{"formula": "gaseous Ir(MeCp)(CO)2", "case": "name: dicarbonyl(methylcyclopentadienyl)iridium", "xc": "binary-encounter-Bethe (BEB) theory on Hartree-Fock orbitals with an ωB97M-V threshold", "remark": "not checked against measurements; Hartree-Fock's electronic state may differ from DFT's", "electron-impact ionization rate constant (Maxwellian EEDF, T_e = 2 eV) [m³/s]": 8.7e-16, "electron-impact ionization rate constant (Maxwellian EEDF, T_e = 3 eV) [m³/s]": 5.4e-15, "electron-impact ionization rate constant (Maxwellian EEDF, T_e = 5 eV) [m³/s]": 3.1e-14, "electron-impact ionization rate constant (Maxwellian EEDF, T_e = 10 eV) [m³/s]": 1.5e-13}